chalcopyrite MgSnP₂, (110)-oriented surface / r2SCAN+rVV10 / ionization potential (IP) 5.69 eV